We ran r²SCAN on ScPaTi2O8 (I-4, No. 82) and found that its per-atom electron population of the occupied Sc(3d) states is 1.1, its centre of gravity of the occupied Sc 3d states with respect to the top of the valence band is -2.82 eV, its per-atom electron population of the occupied Pa(6d) states is 1.5, its centre of gravity of the occupied Pa 6d states with respect to the top of the valence band is -3.75 eV, its per-atom electron population of the occupied Pa(5f) states is 1.4 and its centre of gravity of the occupied Pa 5f states with respect to the top of the valence band is -2.21 eV.

When Au6Zn8In (R-3, No. 148) is calculated with r²SCAN, the per-atom electron population of the occupied In(5p) states is 2.9 and the centroid of the occupied In 5p PDOS (EF = 0) is -3.83 eV.

We ran r2SCAN+rVV10 on C3H5F5O2S (P21/c, No. 14) and found that its per-atom electron population of the occupied C(2p) states is 2.7, its centre of gravity of the occupied C 2p states with respect to the top of the valence band is -4.29 eV, its per-atom electron population of the occupied H(1s) states is 0.6, its centre of gravity of the occupied H 1s states with respect to the top of the valence band is -4.84 eV, its per-atom electron population of the occupied O(2p) states is 4.7 and its centre of gravity of the occupied O 2p states with respect to the top of the valence band is -3.09 eV.

When KCdZn2(BO3)2F (P-31c, No. 163) is calculated with r²SCAN, the per-atom electron population of the occupied K(3p) states is 6.0, the centre of gravity of the occupied K 3p states with respect to the top of the valence band is -11.80 eV, the per-atom electron population of the occupied Cd(4d) states is 9.9, the centre of gravity of the occupied Cd 4d states with respect to the top of the valence band is -6.02 eV, the per-atom electron population of the occupied Zn(3d) states is 9.9 and the centre of gravity of the occupied Zn 3d states with respect to the top of the valence band is -4.24 eV.

When Y3Pd4As4 (Immm, No. 71) is calculated with r²SCAN, the per-atom electron population of the occupied Y(4d) states is 2.1, the centroid of the occupied Y 4d PDOS (EF = 0) is -3.12 eV, the per-atom electron population of the occupied Pd(4d) states is 9.2, the centroid of the occupied Pd 4d PDOS (EF = 0) is -3.47 eV, the per-atom electron population of the occupied As(4s) states is 1.5 and the centroid of the occupied As 4s PDOS (EF = 0) is -11.90 eV.

We ran r²SCAN on TbRu2CP (Cmcm, No. 63) and found that its per-atom electron population of the occupied Tb(5d) states is 2.1, its per-atom electron population of the occupied Ru(4d) states is 7.2, its centroid of the occupied Ru 4d PDOS (EF = 0) is -3.31 eV, its per-atom electron population of the occupied C(2p) states is 3.0, its centroid of the occupied C 2p PDOS (EF = 0) is -4.65 eV and its per-atom electron population of the occupied P(3p) states is 3.5.

When TiSnSe (P4/nmm) is calculated with r²SCAN, the per-atom electron population of the occupied Ti(3d) states is 2.8, the centroid of the occupied Ti 3d PDOS (EF = 0) is -2.06 eV, the per-atom electron population of the occupied Sn(5s) states is 1.3, the centroid of the occupied Sn 5s PDOS (EF = 0) is -8.14 eV, the per-atom electron population of the occupied Sn(5p) states is 2.8 and the per-atom electron population of the occupied Se(4p) states is 4.6.

We ran r2SCAN+rVV10 on C10H18N8NiO2 (P-1, No. 2) and found that its per-atom electron population of the occupied N(2p) states is 3.3, its centre of gravity of the occupied N 2p states with respect to the top of the valence band is -5.55 eV, its per-atom electron population of the occupied H(1s) states is 0.7 and its centre of gravity of the occupied H 1s states with respect to the top of the valence band is -6.17 eV.